[r²SCAN] MoO3-II (P21/m), sheet, 2 layers: mh* (harmonic average over directions) = 1.161 mₑ